Within LDA, a neutral In vacancy in zinc-blende InAs in F-43m (32-atom cell) (remark: doubtful) is found to have a net spin moment of the cell of 0.458 μB and a largest spin moment on one atom of 0.031 μB.
The V_{Sb}^{0} defect (8-fold site) in RbMg4Sb3 in #123 (32-atom cell) was studied in r²SCAN, where its net spin moment of the cell equals 1 μB and its largest spin moment on one atom equals 0.040 μB.